Calculated properties

WB6O12 (space group R-3, #148)
functional: PBEsol
mass density: 3.55 g/cm³
ΔE vs. competing phases: 70 meV/atom

CaMg2Cl6 (space group P-31m, #162)
functional: r²SCAN
mass density: 2.36 g/cm³
ΔE vs. competing phases: 6 meV/atom
E_coh: 3.83 eV atom⁻¹

BaGa(BO3)F2 (space group P63/m, #176)
functional: r²SCAN
mass density: 5.07 g/cm³
ΔE vs. competing phases: -21 meV/atom
E_coh: 5.69 eV atom⁻¹

Hf2Be2PbTe2 (space group Cmmm, #65)
functional: r2SCAN+rVV10
mass density: 9.74 g/cm³
E_coh: 4.65 eV atom⁻¹
DOS at EF: 0.455 per eV per atom

Cs2Pb2Ti2O7 (space group P-3m1, #164)
functional: r²SCAN
mass density: 5.32 g/cm³
E_coh: 5.20 eV atom⁻¹

L12 CoNi3
functional: r²SCAN
mass density: 9.16 g/cm³
ΔE vs. competing phases: 29 meV/atom
E_coh: 4.66 eV atom⁻¹
DOS at EF: 1.27 per eV per atom

Co4NiGe (space group C2/m, #12)
functional: r²SCAN
mass density: 8.94 g/cm³
E_coh: 4.58 eV atom⁻¹
DOS at EF: 0.597 per eV per atom

Bi3InTe6 (space group R3m, #160)
functional: r2SCAN+rVV10
mass density: 7.35 g/cm³
ΔE vs. competing phases: 11 meV/atom
E_coh: 2.83 eV atom⁻¹

Ni3Ga5GeSe12 (space group Cm, #8)
functional: r2SCAN+rVV10
mass density: 5.39 g/cm³
ΔE vs. competing phases: 43 meV/atom
E_coh: 3.68 eV atom⁻¹

Li4Hg29Mn2Se32 (space group Cmm2)
functional: r2SCAN+rVV10
mass density: 7.56 g/cm³
ΔE vs. competing phases: 53 meV/atom
E_coh: 2.15 eV atom⁻¹
DOS at EF: 0.06 per eV per atom

CoAlTe (space group C2/m, #12)
functional: r2SCAN+rVV10
mass density: 5.34 g/cm³
ΔE vs. competing phases: 331 meV/atom
E_coh: 3.85 eV atom⁻¹

Al2Te2Se (space group Pm, #6)
functional: r2SCAN+rVV10
mass density: 4.34 g/cm³
ΔE vs. competing phases: 35 meV/atom
E_coh: 3.68 eV atom⁻¹

Ni6IrIn (space group Fm-3m, #225)
functional: r²SCAN
mass density: 11.36 g/cm³
ΔE vs. competing phases: 52 meV/atom
E_coh: 4.69 eV atom⁻¹
DOS at EF: 0.80 per eV per atom

MgZnO2 (space group Pna21, #33)
functional: r²SCAN
mass density: 4.26 g/cm³
ΔE vs. competing phases: 53 meV/atom

RhPt5Ge2 (space group Cm, #8)
functional: r²SCAN
mass density: 16.85 g/cm³
E_coh: 5.53 eV atom⁻¹
DOS at EF: 0.686 per eV per atom

MgSc2Ga2O7 (space group P63mc)
functional: r²SCAN
mass density: 4.55 g/cm³
ΔE vs. competing phases: 50 meV/atom
E_coh: 5.90 eV atom⁻¹